formula, symmetry, system, functional, result, experimental value
CuAuAl₂Te₄, #82, temperature: 300, Boltzmann equation in r²SCAN+rVV10, "mean lattice thermal conductivity at 300 K by the Boltzmann equation in r2SCAN 1.35 W/(m K); lattice thermal conductivity in its worst direction at 300 K by the Boltzmann equation in r2SCAN 1.15 W/(m K); ratio of the best direction's lattice thermal conductivity to the worst's at 300 K by the Boltzmann equation in r2SCAN 1.27; mean width of the phonons, as a share of their frequency, at 300 K by the Boltzmann equation in r2SCAN 3.63 %; share of the lattice thermal conductivity that is tunnelling between modes at 300 K by the Boltzmann equation in r2SCAN 6.49 %", -
Ga₂As₂Te₅, #164, -, HSE06, computed least direct gap 0.65 eV, -
AuScS₂, #166, "temperature: 300, grain: 20", "Boltzmann equation in PET-MAD, on a structure that the potential relaxed and DFT didn't", share of the lattice thermal conductivity that is tunnelling between modes at 300 K by the Boltzmann equation in a learned potential 1.06 %; share of the heat-carrying phonons' scattering that is by four-phonon collisions at 300 K by the Boltzmann equation in a learned potential 14.1 %; free path beyond which half of the heat is carried at 300 K by the Boltzmann equation in a learned potential 35.3 nm; lattice thermal conductivity along a at 300 K by the Boltzmann equation in a learned potential 7.90 W/(m K); lattice thermal conductivity along b at 300 K by the Boltzmann equation in a learned potential 7.90 W/(m K); lattice thermal conductivity along c at 300 K by the Boltzmann equation in a learned potential 10.06 W/(m K), -
Cu₆AgZn₆, #139, -, r2SCAN, "spin polarisation of the current, negative for the minority spin 0.00 %; lowest plasma frequency of any direction 7.74 eV; highest plasma frequency of any direction 8.90 eV; resistivity times mean free path 8.5 10⁻¹⁶ Ω m²; resistivity times mean free path, along the best axis 7.7 10⁻¹⁶ Ω m²; resistivity times mean free path, along the worst axis 10.6 10⁻¹⁶ Ω m²", -
K₂Ge₂TaNbO₁₀, #33, -, r2SCAN, computed band gap 4.07 eV, -
B2O3, Ia-3, -, r2SCAN, shear modulus 3 GPa; Young's modulus 7 GPa, "B2O3 (amorphous, glass): shear modulus 6.7 GPa (ultrasonic), Young's modulus 17.4 GPa (ultrasonic)"
Fe₄CoNi₂, #166, (101̄1)-oriented surface, r2SCAN, surface energy 2.56 J/m², -
TlCuCd₂Sb₂Se₂S₄, #31, -, r2SCAN, net moment 0.00 μB per atom, -